Relaxed structures from a DFT study of interstitial C near the interface of amorphous Al2O3 on amorphous InGa3Zn2O8

They can include metastable forms and reference structures, such as a clean host or a free molecule. Learned potentials proposed many of the starting structures, and made any amorphous part.

A periodic cell (Al52CGa30In10O158Zn20), relaxed in r2SCAN:
271
Lattice="11 0 0 0 11 0 0 0 25.3497" pbc="T T T"
O 7.881 9.37 0.175
O 0.328 9.942 0.287
In 2.625 3.986 0.451
Zn 7.31 0.225 0.594
Zn 3.645 0.701 0.646
O 5.715 7.177 0.722
Ga 9.589 9.142 0.945
Ga 3.507 7.28 0.994
Ga 5.857 5.292 1.115
O 3.895 5.458 1.135
O 5.912 3.256 1.18
C 9.118 4.784 1.194
In 0.009 6.113 1.198
O 1.537 7.679 1.184
O 0.31 1.072 1.724
O 3.086 2.309 1.659
Zn 0.098 2.966 1.727
O 7.985 5.485 1.653
O 3.313 10.148 1.716
Zn 1.488 9.655 1.869
O 9.371 3.716 2.133
O 8.945 10.596 2.137
O 6.187 0.403 2.176
O 1.168 4.494 2.286
O 9.836 7.84 2.368
Ga 5.986 2.15 2.61
O 3.896 7.851 2.784
O 5.883 5.553 3.024
Ga 10.297 0.395 3.117
O 7.113 8.168 3.117
Zn 8.361 6.758 3.158
Ga 2.81 2.057 3.433
Ga 5.556 7.337 3.437
O 0.403 9.857 3.547
Ga 3.816 9.92 3.457
In 7.208 10.146 3.51
Zn 8.13 4.143 3.551
O 7.317 2.457 3.861
O 4.642 2.575 3.897
O 0.925 6.729 3.902
Zn 4.633 4.586 3.983
Ga 10.75 8.129 3.97
O 2.812 0.396 4.107
Ga 1.298 4.836 4.097
Zn 2.754 7.202 4.344
O 10.091 1.731 4.375
O 5.339 9.885 4.467
O 1.79 2.989 4.605
O 8.564 5.578 4.667
O 3.07 5.29 4.83
O 8.559 10.704 4.979
O 2.873 8.986 5.05
Zn 1.536 10.448 5.12
Ga 8.342 1.579 5.184
O 5.062 7.329 5.239
Ga 5.428 2.495 5.63
O 5.88 4.279 5.703
O 10.069 8.074 5.653
Zn 10.718 2.895 5.845
O 0.482 4.707 5.825
Ga 4.51 8.942 6.028
O 6.647 1.224 6.108
Zn 4.737 5.897 6.408
O 8.767 2.915 6.482
In 7.725 5.057 6.529
In 2.393 3.894 6.603
Zn 10.691 6.343 6.561
In 9.101 9.616 6.705
O 0.505 10.35 6.681
O 3.995 2.456 6.797
O 4.492 10.519 7.059
O 7.073 9.226 7.274
Ga 6.286 10.867 7.342
O 0.941 2.462 7.474
O 1.304 7.082 7.463
O 9.224 5.859 7.66
O 6.219 6.14 7.677
Ga 0.823 8.779 7.728
Zn 1.516 0.586 7.794
O 3.623 5.124 7.803
O 4.146 8.128 7.858
O 8.891 0.299 8.078
In 8.044 2.218 8.437
Ga 4.452 1.945 8.501
O 10.101 8.909 8.503
O 6.133 1.18 8.707
Zn 2.848 6.768 8.704
O 7.116 4.057 8.826
In 6.145 7.901 8.839
O 1.961 9.651 8.846
Ga 3.825 9.847 8.76
Ga 5.388 4.886 8.925
O 3.144 0.797 8.984
Ga 0.353 2.75 9.239
Zn 8.823 5.103 9.359
O 9.618 3.226 9.542
O 4.539 3.329 9.709
O 5.441 9.727 9.722
O 0.222 0.913 9.776
O 1.621 3.968 9.817
Ga 9.597 10.911 9.779
Ga 9.493 7.913 9.913
O 4.861 6.332 10
O 7.76 7.378 10.023
Zn 1.864 0.082 10.406
O 10.021 6.261 10.506
Zn 6.325 0.24 10.576
O 8.211 0.978 10.571
O 2.063 6.979 10.59
Ga 3.087 3.362 10.834
O 9.816 9.474 11.009
In 0.77 5.428 11.172
O 2.98 9.814 11.281
O 2.465 1.779 11.559
In 9.152 2.541 11.673
Zn 7.91 6.315 11.751
Ga 4.487 6.363 11.797
Ga 2.21 8.3 11.895
O 10.987 3.533 11.975
O 5.324 1.028 12.052
O 8.205 4.425 12.114
O 3.519 4.698 12.051
O 6.13 6.863 12.448
Zn 3.693 0.155 12.499
O 10.316 1.07 12.846
Ga 1.097 1.54 12.828
Ga 9.882 9.098 12.853
O 3.526 7.488 12.962
O 8.547 7.815 13.002
O 0.663 8.329 13.01
O 0.659 5.636 13.291
Ga 6.195 1.849 13.403
O 1.991 0.042 13.492
Ga 6.784 8.226 13.549
O 8.041 2.098 13.622
O 5.997 3.662 13.657
Al 0.085 4.046 13.692
Zn 4.12 4.116 13.755
Al 7.834 4.071 13.813
O 6.602 10.024 13.763
O 1.315 2.846 14.067
Al 0.738 7.053 14.28
O 9.745 10.008 14.448
Ga 9.47 0.921 14.598
O 9.566 4.015 14.582
O 7.528 5.579 14.786
Al 3.787 7.498 14.81
O 4.244 5.696 14.991
O 5.543 1.341 15.109
O 5.812 7.6 15.09
O 3.427 9.299 15.073
Al 2.051 10.454 15.133
O 2.138 6.794 15.257
O 10.379 7.261 15.342
Al 6.514 10.827 15.302
O 3.332 3.417 15.488
Al 5.911 5.771 15.615
Al 8.814 6.474 15.716
Al 1.499 2.504 15.836
O 8.101 0.353 15.909
O 10.583 1.891 15.889
Al 2.599 5.127 15.858
O 2.332 0.945 16.017
Al 9.999 8.974 15.956
O 0.734 9.627 16.029
O 0.904 4.277 16.099
O 8.312 8.194 16.078
Al 4.832 2.679 16.152
Al 9.887 3.554 16.381
O 5.867 4.104 16.47
O 5.801 9.791 16.509
Al 6.644 8.195 16.73
Al 4.135 9.358 16.721
O 8.173 2.849 16.925
O 9.065 5.165 16.919
O 4.14 7.645 16.99
O 6.761 6.347 17.171
Al 7.397 4.395 17.343
Al 8.059 1.194 17.475
O 4.388 1.908 17.633
O 2.749 5.312 17.594
O 2.965 10.182 17.618
O 1.644 2.519 17.783
Al 1.222 9.598 17.764
Al 2.762 0.999 17.899
Al 2.989 6.979 18.142
O 10.29 9.093 18.092
O 10.398 3.447 18.207
Al 1.301 4.343 18.201
O 1.514 7.941 18.24
O 6.633 0.59 18.328
O 9.465 0.804 18.473
Al 0.028 1.793 18.536
O 0.234 5.723 18.548
O 6.97 8.519 18.451
O 0.99 0.188 18.572
Al 9.595 5.044 18.931
Al 7.364 6.82 18.92
Al 10.869 7.412 18.965
O 7.624 4.722 19.071
O 9.105 6.837 19.085
Al 5.204 1.499 19.173
Al 9.572 10.236 19.332
Al 6.485 10.022 19.38
O 4.826 9.312 19.608
O 3.484 0.884 19.651
O 3.601 6.801 19.765
O 2.032 4.242 19.963
O 6.02 2.854 20.083
O 6.072 6.408 20.059
O 8.076 10.079 20.213
O 0.574 1.879 20.252
Al 6.215 4.653 20.446
Al 1.106 0.13 20.463
O 5.77 0.388 20.604
Al 5.023 7.806 20.62
O 2.202 9.707 20.56
O 9.915 4.701 20.681
O 0.29 7.454 20.689
Al 3.89 10.411 20.68
Al 3.066 5.471 20.764
O 10.557 10.3 20.761
Al 1.494 3.03 21.146
Al 6.609 1.734 21.419
O 4.487 4.569 21.35
Al 1.851 8.13 21.521
Al 0.225 5.783 21.588
O 6.391 8.559 21.557
O 8.312 2.173 21.754
Al 8.867 3.934 21.854
O 7.3 4.808 21.915
O 1.992 6.277 21.889
O 3.725 8.27 21.865
Al 7.748 9.535 21.873
O 2.843 2.385 22.142
O 1.146 0.349 22.26
O 0.736 4.036 22.323
O 4.034 10.919 22.513
Al 4.237 3.349 22.613
Al 10.759 10.136 22.578
O 9.23 9.002 22.693
O 7.233 0.066 22.846
O 5.737 2.407 22.81
Al 2.594 0.83 23.025
O 10.16 6.009 22.978
O 0.942 8.794 23.049
Al 6.673 5.746 23.314
O 5.132 6.433 23.318
Al 8.612 1.338 23.359
O 9.416 3.528 23.517
Al 4.314 7.928 23.465
Al 5.511 10.794 23.514
Al 9.418 7.446 23.565
O 10.07 0.433 23.811
Al 0.131 4.078 23.947
O 7.726 7.031 23.998
O 5.517 9.131 24.127
O 4.091 3.401 24.372
O 6.669 4.466 24.58
O 2.176 0.687 24.696
Al 5.767 2.683 24.729
O 3.014 8.024 24.657
O 7.744 1.944 24.845
Al 1.159 8.377 24.8
O 5.342 0.862 24.935
O 1.118 5.176 24.926
Al 6.717 8.145 25.016
O 0.387 2.668 25.057
Ga 8.378 3.769 25.051
O 10.333 7.762 25.051
Al 0.44 0.826 25.205

A periodic cell (Al52CGa30In10O158Zn20, charge +2), relaxed in r2SCAN:
271
Lattice="11 0 0 0 11 0 0 0 25.3497" pbc="T T T"
Al 0.221 0.754 0.044
O 7.821 9.264 0.253
O 10.404 2.321 0.36
O 0.282 9.934 0.36
In 2.547 3.913 0.506
Zn 7.078 0.039 0.561
Zn 3.538 0.752 0.64
Ga 5.631 5.165 0.895
O 5.689 7.166 0.899
Ga 3.433 7.343 0.996
Ga 9.528 9.02 1.076
O 5.73 3.115 1.192
O 3.752 5.473 1.162
O 8.144 6.166 1.173
O 1.543 7.717 1.226
C 9.079 5.427 1.362
In 0.16 6.184 1.508
O 8.787 4.091 1.609
O 3.008 2.309 1.724
O 3.347 10.136 1.658
O 0.543 0.864 2.025
Zn 1.479 10.018 1.959
O 6.153 0.269 2.224
O 8.994 10.534 2.184
Zn 10.887 2.741 2.256
O 0.931 4.345 2.439
O 9.952 7.845 2.536
Ga 5.942 2.025 2.596
O 3.991 7.858 2.736
O 6.029 5.359 2.812
Ga 5.726 7.237 3.073
O 7.303 8.094 3.234
Ga 10.279 0.242 3.327
Zn 7.671 4.345 3.407
Ga 3.932 9.838 3.386
Ga 2.799 1.978 3.493
O 7.411 2.462 3.63
In 7.304 10.115 3.555
O 0.534 9.858 3.746
O 1.106 6.66 3.837
O 4.65 2.52 3.894
Zn 4.715 4.537 3.907
Ga 0.04 8.121 4.013
O 2.97 0.312 4.119
O 10.11 1.972 4.116
Zn 8.623 7.11 4.112
Ga 1.36 4.764 4.184
Zn 2.985 7.09 4.322
O 5.442 9.814 4.441
O 1.793 2.88 4.701
O 8.62 5.34 4.679
O 3.152 5.157 4.78
O 8.839 10.82 4.887
Ga 8.372 1.701 5.038
O 5.144 7.18 5.013
O 2.986 8.884 5.017
Zn 1.781 10.4 5.248
O 9.937 7.941 5.497
Ga 5.426 2.436 5.613
O 5.984 4.198 5.594
Zn 10.777 2.875 5.846
O 6.698 1.153 5.902
O 0.565 4.689 5.892
Ga 4.654 8.817 5.929
Zn 4.859 5.851 6.326
O 8.839 2.82 6.476
In 7.798 4.895 6.592
In 2.451 3.833 6.668
Zn 10.783 6.294 6.701
In 9.262 9.652 6.697
O 0.577 10.24 6.692
O 4.054 2.415 6.812
O 4.56 10.449 6.949
O 7.197 9.235 7.132
Ga 6.338 10.844 7.205
O 1.448 7.033 7.402
O 0.969 2.409 7.492
O 6.3 6.102 7.622
O 3.739 5.089 7.745
O 9.288 5.764 7.676
O 4.269 8.07 7.759
Ga 0.943 8.696 7.797
Zn 1.496 0.533 7.861
O 9.043 0.25 8.13
O 10.182 8.698 8.393
Ga 4.531 1.91 8.513
In 8.13 2.15 8.468
O 6.216 1.135 8.591
O 7.168 4.006 8.735
Zn 2.984 6.717 8.711
Ga 3.922 9.818 8.65
In 6.237 7.879 8.766
O 3.231 0.737 8.939
Ga 5.441 4.86 8.892
O 2.072 9.597 8.866
Ga 0.408 2.734 9.27
Zn 8.873 5.085 9.413
O 9.67 3.203 9.564
O 5.522 9.701 9.636
O 4.605 3.302 9.705
O 0.318 0.884 9.794
O 1.677 3.963 9.798
Ga 9.544 7.872 9.885
Ga 9.644 10.969 9.88
O 4.88 6.311 9.95
O 7.812 7.314 9.969
Zn 2.009 0.077 10.42
O 10.088 6.246 10.515
Zn 6.336 0.216 10.555
O 8.217 1.02 10.568
O 2.13 6.962 10.582
Ga 3.141 3.348 10.826
O 9.832 9.454 10.956
In 0.83 5.403 11.205
O 3.061 9.788 11.32
O 2.493 1.773 11.527
In 9.171 2.6 11.709
Zn 7.876 6.348 11.752
Ga 4.453 6.381 11.757
Ga 2.214 8.303 11.889
O 5.328 1.022 12.02
O 0.022 3.544 12.036
O 3.519 4.702 12.032
O 8.155 4.451 12.077
O 6.091 6.913 12.403
Zn 3.716 0.133 12.562
O 10.289 1.063 12.802
Ga 1.074 1.551 12.76
Ga 9.861 9.113 12.82
O 3.494 7.467 12.975
O 8.496 7.863 12.97
O 0.638 8.351 12.976
O 0.694 5.654 13.293
Ga 6.164 1.874 13.381
O 1.962 0.049 13.465
Ga 6.726 8.26 13.529
O 8.011 2.116 13.607
O 5.96 3.686 13.644
Al 0.153 4.074 13.825
Zn 4.076 4.146 13.767
Al 7.8 4.104 13.791
O 6.53 10.05 13.768
O 1.357 2.785 14.031
Al 0.709 7.086 14.255
O 9.682 10.046 14.4
O 9.516 4.037 14.539
Ga 9.427 0.961 14.573
O 7.484 5.606 14.777
Al 3.735 7.514 14.818
O 4.179 5.711 15.015
O 5.493 1.377 15.094
O 5.761 7.621 15.082
O 3.366 9.324 15.07
Al 1.987 10.477 15.111
O 2.08 6.843 15.276
O 10.327 7.307 15.291
Al 6.457 10.861 15.304
O 3.271 3.451 15.521
Al 5.86 5.791 15.603
Al 8.774 6.51 15.689
Al 1.478 2.514 15.805
O 0.777 4.311 15.823
Al 2.488 5.149 15.838
O 8.052 0.387 15.91
O 10.543 1.925 15.883
Al 9.934 9.018 15.887
O 2.29 0.947 16.032
O 0.654 9.674 16.026
O 8.268 8.231 16.071
Al 4.785 2.708 16.152
Al 9.871 3.62 16.34
O 5.836 4.125 16.466
O 5.737 9.825 16.517
Al 6.592 8.228 16.709
Al 4.064 9.381 16.715
O 8.173 2.905 16.934
O 9.068 5.226 16.913
O 4.062 7.661 16.979
O 6.722 6.373 17.157
Al 7.375 4.445 17.32
Al 8.017 1.247 17.464
O 4.342 1.935 17.636
O 2.515 5.341 17.586
O 1.591 2.585 17.747
O 2.902 10.18 17.654
Al 1.139 9.634 17.762
Al 2.71 1.019 17.896
Al 2.889 7.001 18.109
O 10.228 9.165 18.148
O 10.419 3.558 18.216
O 1.391 7.934 18.196
O 6.592 0.65 18.35
Al 1.28 4.324 18.435
O 6.895 8.546 18.442
O 9.404 0.877 18.503
Al 10.982 1.838 18.517
O 0.947 0.24 18.573
Al 7.306 6.846 18.891
Al 9.496 5.043 19.025
O 9.064 6.853 19.045
Al 10.779 7.516 18.997
O 7.576 4.755 19.059
O 0.256 5.707 19.113
Al 5.148 1.561 19.186
Al 6.422 10.071 19.344
Al 9.494 10.303 19.364
O 3.425 0.947 19.66
O 3.582 6.794 19.696
O 4.78 9.37 19.661
O 2.16 4.143 20.019
O 5.966 2.916 20.122
O 6.043 6.44 20.065
O 0.539 1.951 20.236
O 7.985 10.065 20.232
Al 1.05 0.192 20.471
Al 6.176 4.708 20.487
O 5.699 0.455 20.642
Al 4.953 7.825 20.599
O 2.162 9.764 20.604
O 0.149 7.712 20.711
Al 3.835 10.501 20.696
O 9.671 4.731 20.802
Al 3.053 5.505 20.756
O 10.475 10.42 20.785
Al 1.457 3.037 21.219
Al 0.114 5.917 21.259
Al 6.521 1.81 21.456
O 4.461 4.671 21.458
Al 1.768 8.199 21.552
O 6.275 8.5 21.644
O 1.851 6.318 21.723
O 3.656 8.16 21.885
Al 7.654 9.452 21.867
O 8.241 2.158 21.969
Al 8.749 3.908 22.036
O 7.19 4.774 21.998
O 2.799 2.431 22.221
O 1.077 0.422 22.27
O 0.626 4.086 22.292
Al 10.712 10.174 22.577
O 3.903 10.919 22.579
Al 4.184 3.407 22.676
O 9.169 9.028 22.684
O 5.662 2.428 22.862
O 10.351 6.253 22.906
O 7.103 10.933 22.883
Al 2.479 0.9 23.104
O 0.901 8.868 23.105
Al 8.434 1.039 23.385
Al 6.663 5.67 23.447
Al 4.271 7.902 23.486
Al 5.386 10.725 23.541
O 5.151 6.439 23.634
Al 9.4 7.534 23.606
Al 10.967 4.788 23.703
O 9.984 0.363 23.831
O 9.332 4.001 23.75
O 7.727 7.016 23.971
O 5.443 9.093 24.213
O 4.033 3.429 24.434
O 2.94 8.016 24.645
O 6.603 4.435 24.739
O 1.937 0.991 24.774
O 7.655 1.799 24.838
Al 5.751 2.671 24.755
O 5.256 0.822 24.946
Al 1.097 8.437 24.869
Al 6.659 8.041 25.037
O 0.931 4.983 25.121
O 10.309 7.749 25.116
Ga 8.832 3.155 25.316

A periodic cell (Al52CGa30In10O158Zn20, charge +2), relaxed in r2SCAN:
271
Lattice="11 0 0 0 11 0 0 0 25.3497" pbc="T T T"
O 7.898 9.473 0.122
In 2.424 3.893 0.321
O 0.352 10.037 0.264
Zn 7.17 0.192 0.587
Zn 3.583 0.754 0.672
O 5.661 7.144 0.745
Ga 5.489 5.148 0.918
Ga 3.546 7.376 0.949
Ga 9.628 9.243 0.924
O 5.768 3.106 1.112
O 3.651 5.463 1.079
C 8.095 6.968 1.186
O 1.671 7.925 1.221
O 8.47 5.954 1.541
In 0.29 6.416 1.531
Zn 10.806 3.049 1.64
O 8.916 3.474 1.568
O 0.203 1.171 1.661
O 2.947 2.362 1.664
O 3.364 10.19 1.727
Zn 1.502 9.877 1.87
O 6.173 0.334 2.22
O 8.961 10.583 2.188
O 10.012 7.955 2.34
O 0.625 4.564 2.474
Ga 5.99 2.097 2.611
O 4.036 7.842 2.727
O 6 5.384 2.771
Ga 10.283 0.478 3.125
Zn 8.175 4.149 3.22
Ga 5.69 7.201 3.257
O 7.32 8.023 3.264
Ga 2.801 2.075 3.447
Ga 3.912 9.927 3.447
In 7.29 10.096 3.527
O 0.474 10.016 3.596
O 7.335 2.497 3.791
O 0.992 6.813 3.826
O 4.634 2.57 3.851
Ga 10.879 8.28 3.947
Zn 4.737 4.59 3.956
O 2.924 0.415 4.13
Ga 1.263 4.841 4.173
O 10.045 1.877 4.299
Zn 2.878 7.172 4.251
O 5.438 9.811 4.448
Zn 8.44 7.086 4.458
O 1.773 2.987 4.621
O 3.088 5.267 4.695
O 8.536 5.263 4.673
O 2.959 8.955 4.971
O 8.645 10.746 4.982
Ga 8.312 1.616 5.135
O 5.167 7.211 5.104
Zn 1.687 10.469 5.18
O 9.839 8.021 5.451
Ga 5.364 2.439 5.599
O 5.831 4.223 5.671
Zn 10.698 2.886 5.874
O 0.504 4.702 5.889
O 6.611 1.176 5.995
Ga 4.6 8.841 5.96
Zn 4.745 5.888 6.386
O 8.761 2.807 6.544
In 2.399 3.832 6.625
In 7.692 4.806 6.591
In 9.17 9.671 6.739
O 0.533 10.245 6.654
O 3.97 2.391 6.789
Zn 10.751 6.263 6.786
O 4.493 10.45 6.974
O 7.112 9.215 7.192
Ga 6.271 10.837 7.256
O 1.403 7.051 7.368
O 0.923 2.418 7.481
O 9.171 5.787 7.614
O 6.232 6.086 7.646
Zn 1.451 0.534 7.849
O 3.634 5.088 7.761
O 4.195 8.064 7.77
Ga 0.893 8.714 7.763
O 8.988 0.242 8.179
O 10.134 8.667 8.362
Ga 4.465 1.91 8.496
In 8.069 2.142 8.526
O 6.148 1.129 8.646
Zn 2.908 6.715 8.73
Ga 3.856 9.81 8.682
O 7.122 4.005 8.766
In 6.184 7.865 8.792
O 3.171 0.738 8.941
Ga 5.391 4.857 8.911
O 2 9.605 8.86
Ga 0.371 2.744 9.264
Zn 8.822 5.104 9.377
O 9.637 3.222 9.569
O 4.55 3.302 9.688
O 5.465 9.69 9.651
O 0.28 0.899 9.791
O 1.637 3.966 9.811
Ga 9.513 7.885 9.889
Ga 9.614 10.983 9.922
O 4.842 6.312 9.966
O 7.785 7.314 9.975
Zn 1.958 0.086 10.428
O 10.066 6.239 10.466
Zn 6.287 0.208 10.567
O 8.184 1.029 10.6
O 2.071 6.966 10.572
Ga 3.103 3.354 10.833
O 9.835 9.451 10.962
In 0.786 5.406 11.214
O 3.032 9.791 11.296
O 2.476 1.769 11.532
In 9.169 2.603 11.723
Zn 7.884 6.335 11.757
Ga 4.47 6.367 11.782
Ga 2.21 8.295 11.882
O 5.316 1.019 12.041
O 3.528 4.694 12.038
O 0.012 3.547 12.051
O 8.168 4.451 12.099
O 6.106 6.909 12.408
Zn 3.706 0.125 12.553
O 10.297 1.043 12.793
Ga 1.078 1.539 12.783
Ga 9.882 9.098 12.837
O 3.5 7.469 12.964
O 8.52 7.849 12.964
O 0.653 8.334 12.984
O 0.707 5.647 13.308
Ga 6.186 1.859 13.389
O 1.97 0.035 13.472
Ga 6.757 8.251 13.537
O 8.034 2.111 13.617
O 5.982 3.671 13.65
Al 0.16 4.069 13.832
Zn 4.102 4.124 13.762
Al 7.817 4.096 13.811
O 6.572 10.045 13.759
O 1.365 2.787 14.04
Al 0.74 7.076 14.276
O 9.728 10.023 14.421
Ga 9.454 0.935 14.577
O 9.539 4.035 14.565
O 7.505 5.605 14.777
Al 3.768 7.508 14.812
O 4.218 5.705 14.997
O 5.527 1.361 15.101
O 5.79 7.616 15.081
O 3.404 9.315 15.067
Al 2.022 10.466 15.119
O 2.12 6.83 15.285
O 10.359 7.284 15.311
Al 6.493 10.847 15.301
O 3.312 3.433 15.505
Al 5.889 5.787 15.615
Al 8.802 6.488 15.7
Al 1.502 2.506 15.812
Al 2.552 5.139 15.844
O 8.089 0.364 15.902
O 10.565 1.909 15.87
O 0.836 4.296 15.886
Al 9.976 8.993 15.923
O 2.319 0.943 16.027
O 0.705 9.647 16.03
Al 4.822 2.699 16.149
O 8.298 8.211 16.069
Al 9.869 3.582 16.365
O 5.859 4.123 16.472
O 5.777 9.811 16.51
Al 6.627 8.215 16.714
Al 4.108 9.371 16.712
O 8.171 2.875 16.928
O 9.057 5.196 16.92
O 4.114 7.654 16.984
O 6.744 6.368 17.171
Al 7.392 4.422 17.34
Al 8.057 1.218 17.459
O 4.378 1.932 17.636
O 2.652 5.308 17.59
O 2.952 10.187 17.641
O 1.623 2.568 17.757
Al 1.197 9.616 17.765
Al 2.751 1.016 17.89
Al 2.945 6.984 18.114
O 10.277 9.116 18.123
O 10.401 3.482 18.211
O 1.479 7.952 18.242
O 6.628 0.626 18.326
Al 1.282 4.34 18.321
O 6.955 8.547 18.437
O 9.446 0.827 18.486
Al 0.011 1.814 18.531
O 0.986 0.221 18.571
O 0.216 5.724 18.654
Al 7.351 6.851 18.901
Al 9.557 5.055 18.985
Al 10.843 7.441 18.984
O 7.618 4.739 19.077
O 9.086 6.857 19.113
Al 5.199 1.54 19.173
Al 6.48 10.065 19.34
Al 9.549 10.255 19.341
O 4.84 9.342 19.633
O 3.473 0.921 19.653
O 3.586 6.805 19.73
O 2.001 4.241 20.037
O 6.024 2.892 20.105
O 6.073 6.433 20.056
O 8.048 10.057 20.225
O 0.558 1.915 20.254
Al 1.1 0.162 20.454
Al 6.226 4.691 20.456
O 5.771 0.435 20.609
Al 5.009 7.815 20.596
O 2.201 9.73 20.582
O 0.268 7.492 20.716
Al 3.879 10.452 20.653
O 9.842 4.724 20.768
Al 3.058 5.497 20.756
O 10.543 10.345 20.764
Al 1.427 3.044 21.23
O 4.484 4.614 21.345
Al 6.586 1.786 21.432
Al 1.847 8.146 21.53
Al 0.212 5.81 21.562
O 6.348 8.506 21.639
O 8.293 2.2 21.914
O 1.972 6.273 21.889
O 3.723 8.198 21.865
Al 7.727 9.471 21.865
Al 8.842 3.957 22.01
O 7.263 4.806 21.979
O 2.828 2.428 22.171
O 1.132 0.399 22.26
O 0.646 4.051 22.407
O 4.008 10.894 22.495
Al 4.217 3.413 22.606
Al 10.762 10.177 22.564
O 9.242 9.032 22.699
O 5.695 2.438 22.832
O 7.18 10.983 22.851
Al 2.596 0.85 23.011
O 10.281 6.069 23.053
O 0.94 8.843 23.05
Al 8.489 1.163 23.382
Al 6.71 5.754 23.38
Al 4.342 7.854 23.448
O 5.121 6.328 23.456
Al 5.463 10.671 23.492
Al 9.481 7.502 23.591
O 10.052 0.487 23.825
O 9.263 3.843 23.79
Al 10.988 4.391 23.988
O 7.766 7.072 23.972
O 5.513 9.051 24.177
O 4.064 3.447 24.38
O 3.009 8.01 24.598
O 2.163 0.774 24.686
Al 5.645 2.524 24.702
O 7.597 1.851 24.796
O 6.71 4.597 24.802
Al 1.191 8.472 24.796
O 5.241 0.758 24.902
O 0.46 2.836 25.02
O 10.376 7.81 25.099
Al 6.775 8.14 25.083
Al 0.421 0.934 25.163
O 0.923 5.345 25.171
Ga 8.21 3.567 25.287
